DFT results

We ran r2SCAN on CrCu8 (space group I4/mmm) and found that its density of states within about 0.2 eV of the Fermi level is 0.326 states/eV per atom, its spin polarisation near the Fermi level is -7.07 % and its largest spin moment on one atom is 3.553 μB.
We ran LDA on ZrCoSi (100) (space group P4/nmm) (5.6 Å thin film) and found that its density of states within about 0.2 eV of the Fermi level is 0.899 states/eV per atom.
When PdGa3Sn (space group P21/m) is calculated with HSEsol, the density of states within about 0.2 eV of the Fermi level is 0.280 states/eV per atom.
When a (110) surface slab of IrPtGe$_{4}$ (around 8 angstroms thick, outermost iridium swapped out for palladium) is calculated with PBEsol, the density of states within about 0.2 eV of the Fermi level is 0.403 states/eV per atom.